Simulation summary

α-cristobalite SiO2(101) surface with 4.9 single silanol groups/nm², reaction O-GeCl3* + H2O → O-GeCl2(OH)* + HCl (co-reactant's ligand exchange; following O-H* + GeCl4 → O-GeCl3* + HCl; the grafted Ge is bonded to one O of the surface), cell area 1.63 nm² by HSE06-D3(BJ)//r²SCAN+rVV10 (remark: not checked against measurements) -> adsorption energy before reaction (negative if bound) -0.73 eV, reaction energy (from the separated reactants to the separated products) 0.11 eV, reaction energy (from the separated reactants to the adsorbed products, before desorption) -0.37 eV, desorption energy of the gaseous product 0.48 eV
Ge(100)-(2×1), with one Br on each dimer atom, etch step (*Ge)2(*GeBr)GeBr + MeOH(g) → (*Ge)2(*GeBr)Ge(OCH3) + HBr(g) (MeOH replacing Br), 1.28 nm² cell by HSE06-D3(BJ)//r²SCAN+rVV10 (remark: not checked against measurements) -> adsorption energy before reaction (negative if bound) -0.22 eV, reaction energy (from the separated reactants to the separated products) 0.80 eV, reaction energy (from the separated reactants to the adsorbed products, before desorption) 0.53 eV, desorption energy of the gaseous product 0.27 eV